First-principles data

crystal, space group, case, theory, result
Ta₃Nb₅As₃P₅, #8, "neutral Nb monovacancy (V_Nb) (next to 4 As and 2 P), simulation box of 32 atoms", N12, N(E) within ~0.4 eV of EF 0.451 states/eV per atom
Ti₂W₂AlC₃, #186, -, DFT-HSE06, N(E) within ~0.4 eV of EF 0.211 states/eV per atom; VRH shear modulus G 180.1 GPa; Young's modulus (Voigt–Reuss–Hill average) 434.2 GPa; C11 506.9 GPa; C12 126.5 GPa; C13 136.7 GPa